DFT results

Ba$_2$MgAu$_3$Al$_4$ [P$\bar{4}$m2, no. 115]; r2SCAN meta-GGA; states at the Fermi level per eV per atom of its element (Ba 5d) 0.75; states at the Fermi level per eV per atom of its element (Au 5d) 0.098; states at the Fermi level per eV per atom of its element (Al 3p) 0.80
Ca$_5$PtAu$_2$ [Pbam, no. 55]; r2SCAN meta-GGA; mean Bader charge (Ca) 1.31 e; mean Bader charge (Pt) -2.49 e; mean Bader charge (Au) -2.04 e